Computed values

Q: What does RPBE ΔSCF on r2SCAN+rVV10 geometries give for a surface Ta atom (bonded to 5 N, and to Pt of the adsorbate; 0.5 Å below the adsorbate-free surface's top heavy atom) beside intact adsorbed Pt(MeCp)Me3 on bare, distorted (100) surface of cubic TaN (adsorption density 0.65 nm⁻²) (remark: its lab check passed, but had no case like this; the thin slab distorts; the surface is metastable, as it has a lower form; partly dissociated, with a bond stretched by over 18%; the slab is probably too thin, so it may be 0.4 eV off)?
A: The tantalum 4f7/2 core-electron binding energy shift (ΔCEBE) from the same level in the substrate is 0.03 eV.